Compound; Case; Method; Remark; Smallest-magnitude principal value of the ¹³⁹La hyperfine tensor [MHz]; Intermediate-magnitude principal value of the ¹³⁹La hyperfine tensor [MHz]; Largest-magnitude principal value of the HFC tensor A(¹³⁹La) [MHz]
ferroelectric orthorhombic HfO2; F_O-La_Hf pair, charge -1, spin 1/2, on the O site with 3 Hf at a mean 2.10 Å, about C1 symmetry, nucleus: La with 7 O at 2.20 to 2.77 Å and 1 F at 2.47 Å, part of the defect, 3.82 Å from the atom with the most spin; hybrid DFT (HSE06); "hardly checked against measurements for such a metal; this charge is never the stable one; the electron may be partly the host's own; the isotropic part lacks core polarization"; 1.75; 2.16; 4.35